DFT results

3R-Lu2CCl2 by TASK → conduction-band effective mass 0.52 mₑ